Simulation summary

r2SCAN+rVV10 predicts that r-TiO2 (rutile phase) (epitaxial (001) film, -3% in-plane biaxial strain, P42/mnm symmetry) (remark: not checked against measurements) has an average length of the bonds to titanium of 1.935 Å, a minimum bond length around Ti of 1.912 Å, an effective number of nearest neighbors around Ti of 6, a Δr_max(Ti) from the ideal site of 0.00 Å and a Δr_max(O) from the ideal site of 0.01 Å.

r2SCAN meta-GGA gives an O atom (bonded to 2 In and 1 Ga; 3.03 Å from the defect) at an O vacancy (charge +2; the missing O was bonded to 2 In and 2 Ga; nearest metals Ga at 2.2 Å, In at 2.3 Å, Ga at 2.3 Å, In at 2.7 Å and Zn at 3.0 Å) in amorphous InGaZnO4 (remark: not checked against measurements; a learned potential made the glass; includes a lasting rearrangement of the glass; without the cell's charged background, about 0.2 eV higher per unit of positive charge; with the core hole its sign may differ) an O 1s binding energy shift without final-state effects, relative to the O average in the defect-free film of 0.48 eV and a defect-induced initial-state shift in the O 1s binding energy of the same atom of 0.61 eV.

RPBE on rescaled rev-vdW-DF2 geometries gives substitutional Mg at the Al site 4.1 Å below the Al/Co-terminated CoAl(110) surface (remark: the same calculation in rev-vdW-DF2 missed its lab check on pure metals) an E_f(Mg_Al) with respect to solid Mg and Al of 1.48 eV.

r2SCAN meta-GGA predicts that H trapped at a vacancy of Ta in TaC (space group Fm-3m) (H next to 1 C) (remark: not checked against measurements) has a ZPE-uncorrected E_bind(H_i–vacancy) with attraction taken as positive of 1.82 eV and an E_bind(H_i–vacancy) incl. ZPE (attraction positive) of 1.86 eV.

r2SCAN-D4//ωB97X-D3(BJ) predicts that the gas-phase dissociative ionization e⁻ + Zr(OMe)3 → Zr(OMe)2 + OCH3⁺ (rearranged) + 2 e⁻ (remark: not checked against measurements; a ground state's spin is unsure) has a thermochemical threshold at 0 K of 12.47 eV.

HSE06 on r2SCAN geometries gives a Ga atom (neighbours O at 1.80, 1.82 and 1.86 Å; nearest metal Zn at 3.03 Å; 1.72 Å from the defect) with the most spin in its sphere at an O vacancy (charge +1; the missing O was bonded to 1 In, 1 Ga and 2 Zn; nearest metals Ga at 1.7 Å, Zn at 1.8 Å, Zn at 2.0 Å, In at 2.6 Å and Zn at 3.3 Å) in amorphous phase of In-Ga-Zn-O with 5:1:6 cation stoichiometry (remark: not checked against measurements; a learned potential made the glass; this method's Ga and In couplings were 30 to 70% too small in two measured radicals; the isotropic part lacks core polarization; this form is never the stable one in HSE06) a Fermi contact term of the ⁶⁹Ga nucleus of 599 MHz, a smallest-magnitude principal value of the ⁶⁹Ga hyperfine tensor of 550 MHz, a principal ⁶⁹Ga HFCC (middle in magnitude) of 551 MHz and a principal ⁶⁹Ga HFCC (largest in magnitude) of 695 MHz.

ωB97X-D3(BJ) gives gaseous SnCl3(OEt)⁻ (doublet, anion of: trichloro(ethoxo)tin) a charge on the Sn atom from Hirshfeld population analysis (HPA) of 0.40 e, a min. signed Hirshfeld charge on one Cl atom of -0.37 e, a max. Hirshfeld charge on one Cl atom of -0.32 e, a Hirshfeld partial charge of the ethoxo group of -0.36 e, an integrated spin density on the Sn atom (Hirshfeld partitioning) of 0.45 and a min. Hirshfeld spin on one Cl atom of 0.10.

ωB97M-V//ωB97X-D3(BJ) predicts that the gas-phase ion-pair formation e⁻ + AlH3(NMe3) → AlH2(NMe3)⁺ + H⁻ + e⁻ (remark: not checked against measurements) has a thermochemical threshold at 0 K of 8.18 eV.

PBEsol on r2SCAN+rVV10 geometries gives bare tetragonal W2N(001), of the β-Mo2N type (remark: the surface is metastable, as it has a lower form) a vacuum work function of 3.99 eV.

rev-vdW-DF2//r2SCAN+rVV10 gives trimethylindium adsorbed on a full inhibitor layer of butanethiol (bound by BuSH → C4H9S* + ½ H2; 5.9 per nm²), less one molecule per cell, on bare molybdenum(110) (surface cell area 1.54 nm²) (remark: not checked against measurements) a molecular adsorption energy (negative if bound) of -0.38 eV.

GGA-PBEsol gives wurtzite Al0.67Sc0.33N with Y on 8.33% of the cation sites ((0001) film at +3% biaxial strain, one quasi-random Al28Sc16Y4N48 cell, uniform polarization reversal through the layered hexagonal structure) (remark: the same calculation in r2SCAN+rVV10 missed its lab check; real films switch at far lower fields) a homogeneous-switching coercive field from the path's steepest slope, forward of 6.7 MV/cm and a backward-switching intrinsic E_c, from the steepest gradient of the energy–polarization path of 6.6 MV/cm.

ωB97M-V//ωB97X-D3(BJ) gives the gas-phase dissociative ionization e⁻ + TiCl2(NEtMe) → TiCl2 + NEtMe⁺ (rearranged) + 2 e⁻ (remark: not checked against measurements) a thermochemical threshold at 0 K of 8.50 eV.